According to MN12-SX, GaAl$_{2}$P$_{3}$ in P3m1 has a computed maximum bandgap in the neighbourhood of the Fermi energy of 2.278 eV and a computed E$_{gap}$ (HOMO-LUMO) of 2.278 eV.

According to rVV10, Sb substituting for Sn (site 1 of 2) in MoReSn2S8 in P1 (1 in 6) has a ΔE$_{sub}$ of 0.52 eV.

At the HISS level, a neutral Ga vacancy (site 2 of 4) in In2Ga2SSe3 in P3m1 (48-atom cell) shows a computed maximum bandgap in the neighbourhood of the Fermi energy of 0.726 eV and a computed E$_{gap}$ (HOMO-LUMO) of 0.000 eV.

At the HISS level, a (100) film of Ca2AlF8 (about 13 Å thick (on the ordered crystal's own axes), with Sr for the outermost Ca) shows a DOS near E$_{F}$ (about ±0.2 eV) of 0.442 states/eV per atom.

According to HSE06, Ga on the Al site in CdAlAsSe in R3m (1/7 substitution) has a computed maximum bandgap in the neighbourhood of the Fermi energy of 1.826 eV and a computed E$_{gap}$ (HOMO-LUMO) of 1.826 eV.

At the HSE06 level, TiTaNb3 in C2/m shows a computed band gap of 0.00 eV.

At the HSE06 level, TiMnCoSn in F-43m shows an average volume per atom of 13.5 Å³/atom.

In experiments on CoFe (CsCl type (B2), Pm-3m), the saturation moment per atom is 2.35 μB (atomically ordered). According to PBEsol, CoFe in Cmme has a magnetic moment of 2.14 μB/atom.

At the PBEsol level, a neutral vacancy on the Te sublattice (6-fold site) in Ba$_{2}$Bi$_{2}$O$_{2}$Te$_{3}$ in C2/m (27-atom supercell, referenced to the pure elements) shows a ΔE$_{f}$ of 1.88 eV.

At the MVS level, Ag$_{8}$SbP$_{2}$ in C2/m shows a DOS near E$_{F}$ (about ±0.4 eV) of 0.215 states/eV per atom.

According to SG4, a neutral vacancy on the C sublattice (next to 3 Nb and 1 Si) in NbTi$_{2}$Si$_{2}$C$_{5}$ in P3m1 (30-atom supercell, referenced to the pure elements) (remark: doubtful: it includes the strain energy of another functional's geometry) has a ΔE$_{f}$ of 0.70 eV.

According to vdW-DF-cx, the (1 0 0) face of Pd$_{7}$In in I4/mmm (3.9-Å-thick slab) has an E$_{vac}$ − E$_{F}$ of 5.02 eV.

According to N12, a neutral Ta-on-Cu antisite (next to 3 Cu, 8 Ni and 1 Ta) in TaNi6Cu5 in P2/m (24-atom cell) has a DOS near E$_{F}$ (about ±0.4 eV) of 0.516 states/eV per atom.

At the r²SCAN level, the (0 0 1) face of VMo$_{2}$ in I4/mmm (18.4-Å-thick slab) shows a DOS near E$_{F}$ (about ±0.2 eV) of 0.998 states/eV per atom.

According to PBEsol, Ba$_{4}$Al$_{4}$P$_{4}$ON in Cmmm has an average volume per atom of 23.8 Å³/atom.

According to PBEsol, Y5RhPd4 in P4/mmm (remark: without LO-TO splitting) has an ω$_{max}$(Γ) of 195 cm⁻¹.

According to r²SCAN, In substituting for Zr in Ruddlesden-Popper Ba2ZrO4 in I4/mmm (1 in 5) has a total magnetization of the cell of 1 μB and a largest on-site spin moment of 0.144 μB.

According to r²SCAN, neutral O at an interstitial site in Cs$_{4}$SrSn$_{3}$Se$_{9}$ in R3 (supercell of 34 atoms) has a max. displacement of host atoms of 0.393 angstrom.

At the r²SCAN level, W on the Nb site in KNbO$_{3}$ in Amm2 (1/6 substitution) (remark: doubtful) shows a ΔE$_{sub}$ of 2.26 eV.

At the HSE06 level, RuAgO$_{4}$ in P-1 shows a computed band gap of 0.00 eV.

At the r²SCAN+SOC level, ZrPtZn2 in F-43m shows an average volume per atom of 16.1 Å³/atom.

At the PBEsol level, a (110) film of HfTi$_{2}$Se (thickness: approx. 10 Å, indexing: ordered cell, substitution: Mo for outermost Ti) shows a DOS near E$_{F}$ (about ±0.2 eV) of 0.859 states/eV per atom.

At the PBEsol level, the (1 1 0) face of NH$_{4}$At in P-43m (6.2-Å-thick slab) shows a computed band gap of 2.55 eV.

According to PET-OMat-S (machine-learned potential), a neutral Rh vacancy (4-fold site) in Sc2Rh5AlB2 in P4/mbm (40-atom cell, from the pure elements) has a ΔE$_{f}$ of 2.68 eV.

At the PBEsol level, the (10-11) face of MoPd$_{2}$ in R-3m (11.9-Å-thick slab) shows a surface energy γ of 2.02 J/m2.

At the r²SCAN level, ordered CdPbP$_{0.5}$As$_{1.5}$ in C2 shows a K$_{0}$ of 51 GPa.

At the r²SCAN level, the (0 0 1) face of Ti$_{3}$Rh in Cmcm (8.8-Å-thick slab) shows a mean NN distance of 2.592 angstrom, an extent of the slab's atomic coordinates along the surface normal of 6.502 angstrom and a smallest interatomic separation of 2.496 angstrom.

According to r²SCAN+SOC, the (0 1 0) face of TaSn$_{2}$ in Fddd (7.3-Å-thick slab) has a DOS near E$_{F}$ (about ±0.2 eV) of 0.546 states/eV per atom.

At the PBEsol level, neutral interstitial Ge in MgLa$_{2}$Ni$_{4}$Ge$_{3}$ in P-4m2 (30-atom supercell, referenced to the pure elements) (remark: doubtful: a label or description may not fit the structure that was computed) shows a ΔE$_{f}$ of 0.96 eV.

At the HSEsol level, Hf$_{2}$ZrS$_{4}$Se$_{2}$ in C2 (remark: doubtful) shows an average electron effective mass of 0.56 m0.

According to PBEsol, a neutral vacancy on the Au sublattice in Ca$_{2}$AuCu in P4/mmm (supercell of 32 atoms) has a DOS near E$_{F}$ (about ±0.4 eV) of 0.646 states/eV per atom.

According to PET-OMat-S (machine-learned potential), ordered CuFeCoSn$_{1.5}$Ge$_{0.5}$ in Pmm2 has a K$_{0}$ of 104 GPa.